Computed values

- second transition state in the aqueous oxidation of the Si-Si bond of Si(SiH3)2(OH)-SiH3 (a cluster model of silicon) by H2O2, 3 further explicit waters, etchant at 1 mol/L, multistep oxidation; at this point: Si-O forms, Si-Si breaks, O-O breaks and 3 H transfers: B3LYP-D4/C-PCM Si–Si distance to the leaving group 2.488 angstrom, modulus of the imaginary frequency ωi 251 cm^-1
- tetragonal dihafnium silicide (Hf2Si) in I4/mcm: RPBE + defect scattering theory (remark: not checked against measurements) off-stoichiometry residual resistivity coefficient per at.% Hf excess, for Hf-rich material with V_Si vacancies at low defect concentration 31.7 micro-ohm cm, ρ0 per at.% excess Si (dilute limit, Si_Hf antisites) 26.8 micro-ohm cm
- AlN(0001) with every outermost Al atom capped, 75% by NH2 and 25% by NH3, tricarbonyl(trimethylenemethane)ruthenium adsorbed, lateral cell area 1.00 nm², under 10 Pa of gas: transition-state theory on r²SCAN+rVV10 (remark: not checked against measurements; the polar slab has an unscreened field) log10(θ) at adsorption-desorption equilibrium for the intact molecule, 250 °C, reactions ignored -8.7
- amorphous SiO2 with 4.1 OH per nm², reacted CO2 (inserted into a surface Si-O bond), coverage 0.69 per nm²: r²SCAN on r²SCAN+rVV10 geometries (remark: one small patch, and a learned potential made the glass; the surface is metastable, as it has a lower form; other products may be lower) ΔE_vac (adsorbate-covered minus adsorbate-free surface) 0.14 eV
- interstitial nitrogen impurity just beneath the (110) face of molybdenum, least strongly bound atom of the N adlayer (5.3 nm⁻², 3 per cell), lowest-energy site at a depth of up to 2.15 Å, other adatoms remaining on the surface: BEEF-vdW on rescaled rev-vdW-DF2 geometries (remark: the same calculation in rev-vdW-DF2 missed its lab check on pure metals) relative energy vs. surface N 1.50 eV
- dissociation of adsorbed SiHF2 into adsorbed SiHF and an adsorbed F atom on Si-terminated PtSi(011) (axes b < a < c): rev-vdW-DF2 (remark: this method missed its lab check) transition-state energy relative to the adsorbed reactant 0.57 eV
- bare TiN(100) slab, reaction Hf(NMe2)4 → C8H23HfN4* + H* (by C-H scission, on the surface's metal atoms; Hf(NMe2)4 = tetrakis(dimethylamido)hafnium) at a full inhibitor layer of butanal (bound by butanal → C4H7O* + ½ H2; 5.6 per nm²), less one molecule per cell,, simulation cell cross-section 1.78 nm²: r²SCAN+rVV10 (remark: not checked against measurements) adsorbed-product state energy with respect to the isolated reactants 1.41 eV
- amorphous Si2N2O, reaction Si-O + NH3 → Si-NH2 + H-O of one molecule with one Si-O bond, at one 1.63 Å bond picked for a low transition state, with the attacked Si bonded to 3 O and 1 N, and the leaving O to 2 Si at an angle of 120° to the bond: PBE0-D3(BJ) on r²SCAN+rVV10 geometries (remark: a learned potential made the glass) theoretical HOMO–LUMO gap at Γ of the initial molecule-free cell 5.91 eV, theoretical supercell band gap at Γ with the unreacted molecule nearby 5.98 eV
- missing oxygen atom in amorphous In-Zn oxide with an In-to-Zn atomic ratio of 1:3: HSE06 (remark: a learned potential made the glass; not checked against measurements; the RPA puts such levels lower in energy; some of its traps are shallow in r2SCAN, and may ionise in a larger cell) std. dev. over samples of the +2/0 transition energy level, most stable site for each charge 0.18 eV
- bixbyite indium sesquioxide in Ia-3, Fe-on-In substitution, charge +2, spin 3/2, on the In site with 6 O at a mean 2.18 Å, about S6 symmetry, nucleus: In with 6 O at 2.13 to 2.23 Å, 6.35 Å from the atom with the most spin, mean of 6 alike: HSE06 indium-115 quadrupole coupling constant eQV_zz/h -105 MHz, asymmetry parameter of the electric-field-gradient (EFG) tensor 0.65, Voronoi spin population of the atom 0.000 electrons
- a-SiOₓ (x = 1.5, Si44O66 model), reaction Si-Si + NH3 → Si-NH2 + H-Si of one molecule with one Si-Si bond, at one 2.42 Å bond picked for a low transition state, with the attacked Si bonded to 2 O and 2 Si, and the leaving Si to 2 O and 2 Si at angles of 101°, 105° and 125° to the bond, at the transition state: r²SCAN+rVV10 (remark: the glass is a bond-switching model; the search may have missed a lower form) imaginary frequency (rest of the glass fixed) 203 cm^-1, attacked silicon to leaving silicon distance 3.35 angstrom, d(Si–N) between the attacked atom and the N from the molecule 1.89 angstrom, distance d(N–H) between the molecule's N and the H being transferred 1.08 angstrom, Si(leaving)–H(transferred) distance 2.10 angstrom
- am-InGaZnO4, O atom (bonded to 1 In, 1 Ga and 2 Zn; 3.54 Å from the defect) at interstitial H (charge -1; as H on metal; nearest metals Ga at 1.6 Å, Zn at 1.8 Å, Zn at 2.9 Å, Zn at 3.2 Å and Zn at 3.3 Å): LAK on r²SCAN geometries (remark: such values missed their lab check; a learned potential made the glass; the structure isn't a minimum in HSE06; usually not the lowest form at this charge) ¹⁷O C_Q 2.29 MHz
- clean (0001) surface of ruthenium, reaction Ru(cymene)(chd) → Ru(cymene)* + chd* (Ru(cymene)(chd) = (1,3-cyclohexadiene)(p-cymene)ruthenium) at a full inhibitor layer of acetic acid (bound by AcOH → C2H3O2* + ½ H2; 7.6 per nm²), less one molecule per cell,, lateral cell area 1.57 nm², under 10 Pa of gas: transition-state theory on rev-vdW-DF2//r²SCAN+rVV10 (remark: not checked against measurements; a surface atom is drawn up, over an unknown barrier; from a constrained structure, not a true saddle; its electronic state is in doubt; with estimated vibrations) lg(k/s⁻¹) for the reaction starting from the adsorbed state, 250 °C -58.4
- *Al(C2H5)I2 → *Al(C2H5)I + *I on theta-CuAl2(001) (Al-terminated): optB88-vdW//rev-vdW-DF2 (remark: this method puts whole depositions too far uphill) surface reaction energy ΔE, each adsorbate in its own cell 0.09 eV
- 180° domain boundary on (31-40) in wurtzite LiI, IDB*-type boundary kinked every 3½ cells, advancing by displacement of its kinks, biaxially strained by -3% in the plane normal to the polar axis: r²SCAN+rVV10 (remark: this method missed its lab check) expansion normal to the domain wall 6 pm
- extra H atom at an interstitial site in a stack of amorphous HfO2 between Ti3AlC(001) electrodes, interface 1, 0.9 Å from the electrode's surface plane, 7.2×10¹³ /cm²: r²SCAN (remark: one site in one model) Bader charge transfer from defect to electrode, in electrons gained by the electrode -0.70, closest-neighbor bond length of the H atom, to Al 1.79 angstrom, net Bader charge of the H atom -0.82 e